{"compound": "ZrTe5", "system": "neutral vacancy on the Zr sublattice in a sheet, 36-atom cell", "method": "PBE", "theoretical gap between filled and empty levels [eV]": 0.000}
{"compound": "PbF2", "space_group": "Fm-3m", "system": "Sb substituting for Pb, 1 in 8", "method": "mBJ", "theoretical gap between filled and empty levels [eV]": 3.344}
{"compound": "GeBiSbSe4", "space_group": "R3m", "system": "neutral Se vacancy (next to 3 Ge and 3 Sb), 28-atom cell", "method": "HSE06@PBE", "remark": "doubtful: the step to a band edge, which was taken from another method's bands, may not hold here", "theoretical gap between filled and empty levels [eV]": 0.000}
{"compound": "ordered Ge0.875Si0.125", "space_group": "No. 156", "system": "neutral vacancy on the Si sublattice, 32-atom cell", "method": "LDA", "theoretical gap between filled and empty levels [eV]": 0.000}